Simulation summary

At the PBEsol ΔSCF on r2SCAN geometries level, the vacancy-vacancy pair (VCd–VTe) in zinc blende CdTe (charge +2, atom: Cd with 3 Te at 2.74 to 2.78 Å, 3.5 Å from the defect) (remark: such values missed their lab check, which had only other elements) shows a change in cadmium 3d binding energy from its perfect-crystal value of 0.88 eV.
According to TASK, interstitial H near the HfO$_{2}$/In-terminated InP(001) interface (0.5 Å into the amorphous HfO2 from interface 2, the lower cation-terminated (001) face of InP against HfO2, bonded to 1 H at charge +1, bonded to 1 Hf + 1 In at charge -1) (remark: one site in one model; shallow levels aren't counted; the defect moves or rebonds away from this site) has a stable charge from the valence band maximum to the conduction band minimum of InP of 1 e.
According to r2SCAN+rVV10, the band of the antisymmetric Si-O stretch of O bonded to two Si (one mode per cell) at the reacting site after the step O-SiMe3* + Si2Cl6 → O-Si(SiCl3)Cl2* + SiMe3Cl (earlier: SiMe3(NMe2) binds at O-H and loses NMe2 as HNMe2; SiCl3 = trichlorosilyl) on α-cristobalite SiO2(101) with 4.9 single silanols per nm² (1.6 nm² cell) (remark: the product may have lower forms) has an avg. bond length (stretching bonds) of 1.619 Å and a bond-projected interatomic force constant in Cartesian coordinates of 26.7 eV/Å².
According to PBEsol on HSE06 geometries, the Cu-vacancy pair (CuZn–VO) in wurtzite ZnO (charge 0, spin 1/2, about Cs symmetry, nucleus: Zn with 4 O at 1.96 to 2.00 Å, 3.19 Å from the atom with the most spin) (remark: this charge is never the stable one; not a gapped ground state in this method; the isotropic part lacks core polarization) has an isotropic hyperfine coupling constant of ⁶⁷Zn of -1.08 MHz and a b(⁶⁷Zn) (hyperfine convention A∥ = a + 2b) of -0.59 MHz.
At the r2SCAN with HSE06 band edges level, Ir on Ga's site in α-Ga2O3 (R-3c) (in the growth that favours it most, with chemical potentials relative to the elements of 0 eV for Ir and -3.04 eV for Ga) (remark: not checked against measurements) shows an E$_{f}$(q = +3, E$_{F}$ = E$_{VBM}$) of -4.15 eV, an E$_{f}$(q = +2, E$_{F}$ = E$_{VBM}$) of -3.09 eV, an E$_{f}$(q = +1, E$_{F}$ = E$_{VBM}$) of -1.47 eV, an E$_{f}$(q = 0, E$_{F}$ = E$_{VBM}$) of 1.06 eV and an E$_{form}$ (E$_{F}$ at midgap) of 0.85 eV.
According to one-shot HSE06 on r2SCAN+rVV10 orbitals and geometries, a free-standing (110) film of 6 cation layers cut from rutile (P42/mnm) GeO2 (2×1 cell, bare, doped with 2 Y for Ge and 1 O vacancy per 36 Å² cell, dopants in the middle layers) (remark: not checked against measurements; the k-mesh can miss a band edge) has an ionization energy of the surface with the higher vacuum level of 9.10 eV, a surface ionization potential on the side where the vacuum level lies lower of 8.65 eV, an electron affinity (E$_{vac}$ − E$_{C}$), higher-E$_{vac}$ face of 5.98 eV, an EA (lower-vacuum-level face) of 5.53 eV and a theoretical band-gap energy (counting any surface states) of 3.12 eV.
At the r2SCAN+rVV10 level, an O atom (in C10H14IrO4; bonded to C and Ir; one of 3 alike) of the adsorbed product of the step O-H* + Ir(acac)3 → O-Ir(acac)2* + Hacac on hydroxylated monoclinic HfO2(-111), with 2.3 terminal OH and 2.3 bridging OH per nm² (coverage 0.76 per nm²) (remark: the product may have lower forms) shows a d_O-C of 1.28 Å, a d_O-Ir of 1.99 Å and a height above the topmost non-hydrogen atom of the adsorbate-free surface of 1.9 Å.
At the r2SCAN+rVV10 level, the band of the rock of CH3 bonded to N (the 2nd highest in wavenumber of 4 such; one mode per cell) at the reacting site after the step N-H* + Hf(NMe2)4 → N-Hf(NMe2)3* + HNMe2 on amorphous Si3N4 with 4.3 NH2 and 4.3 NH per nm² (1.2 nm² cell) (remark: such values missed their lab check in r2SCAN+rVV10; one small patch, and a learned potential made the glass; the product may have lower forms) shows a vibrational frequency in the harmonic approximation of 1216 cm^-1.
At the r2SCAN on HSE06 geometries level, Ir at the Ga position (IrGa) in InGaZnO$_{4}$ (#10) (Ga and Zn ordered in rows, charge 0, spin 1, about Cs symmetry, nucleus: Ga with 5 O at 1.91 to 2.04 Å, 3.12 Å from the atom with the most spin) (remark: the isotropic part lacks core polarization; in a test radical the isotropic part was over 25% off the all-electron value) shows a Fermi contact term for ⁶⁹Ga of -17.8 MHz and an axial hyperfine coupling constant b of ⁶⁹Ga (with A∥ = a + 2b) of 0.39 MHz.
According to collision-limit rate theory on PW6B95-D3(BJ)//ωB97X-D3(BJ), the exchange reaction TaHF$_{4}$(g) + AlH$_{3}$(g) → TaH$_{2}$F$_{3}$(g) + AlH$_{2}$F(g) (remark: not checked against measurements; no saddle was found, and the real rate may be far lower; the pair may be trapped as a complex) has an upper-bound log₁₀[k$_{∞}$(100 °C)/(cm³ molec⁻¹ s⁻¹)] of -9.4, an upper-bound log₁₀[k$_{∞}$(200 °C)/(cm³ molec⁻¹ s⁻¹)] of -9.4, an upper-bound log₁₀[k$_{∞}$(300 °C)/(cm³ molec⁻¹ s⁻¹)] of -9.3 and an upper-bound log₁₀[k$_{∞}$(400 °C)/(cm³ molec⁻¹ s⁻¹)] of -9.3.
At the r²SCAN level, hafnium diffusion in bulk face-centered cubic rhodium (remark: this method missed its lab check) shows an overall diffusion activation energy (migration plus any defect formation) of 3.54 eV.
According to PBEsol on HSE06 geometries, the N-N pair (NO–NO) in rutile SnO$_{2}$ (charge -1, spin 1/2, about Cs symmetry, nucleus: Sn with 5 O at 2.04 to 2.09 Å and 1 N at 2.10 Å, 2.1 Å from the atom with the most spin) has a N↑ − N↓ in the atom's Voronoi cell of -0.004 electrons.
At the r2SCAN+rVV10 level, one Mo adatom on the Pt(111) surface biaxially compressed by 3% (remark: not checked against measurements; functionals disagree on its spin) shows a ΔE$_{hop}$, easy direction of 0.121 eV.
At the scalar-relativistic r2SCAN level, an isolated Tc⁰–Re⁰ atom pair (lowest electronic state found, positive if the Re end is positive) shows a μ at 0.35 Å separation of 2.49 D, a μ at 0.4 Å separation of -0.99 D, a μ at 0.45 Å separation of -2.97 D, a μ at 0.5 Å separation of -0.15 D, a μ at 0.6 Å separation of -3.18 D and a μ at 0.7 Å separation of 0.62 D.
At the harmonic transition-state theory on RPBE//rev-vdW-DF2 level, Ni(CH$_{2}$CHCH$_{2}$)$_{2}$* → Ni(CH$_{2}$CHCH$_{2}$)(CH$_{2}$CCH$_{2}$)* + H* on Cl-precovered, Si-terminated NiSi$_{2}$(111) (7.8 Cl/nm²) (1.15 nm² cell) (remark: it may split as it lands; the surface itself rearranges; the layer rearranges into a higher form than its reference, and a lower one may exist; may be too fast, as any rise to the separated fragments isn't counted) shows a log10 of the forward rate constant in s⁻¹ at 200 °C of -28.4, a log10 of the forward rate constant in s⁻¹ at 300 °C of -21.4 and a log10 of the forward rate constant in s⁻¹ at 400 °C of -16.5.
According to RPBE on r2SCAN geometries, Na at the Ta position (NaTa) in TaN (#189) (the lowest of the inequivalent sites, rich limits set by the pure elements or spontaneous vacancies, ignoring other compounds) (remark: not checked against measurements; may not be converged with the cell's size) has a solution energy of Na under Ta-rich conditions, relative to bulk Na of 1.89 eV and a solution energy of Na under N-rich conditions, relative to bulk Na of -0.07 eV.